Computed values

| Compound | Symmetry | System | Method | Electronic density of states near the Fermi level (within about 0.4 eV) [states/eV per atom] |
|---|---|---|---|---|
| trigonal Sn2S2SeTe | #156 | uniaxial strain ∥ [0001]: -1.5% | revPBE+D3(BJ) | 0.256 |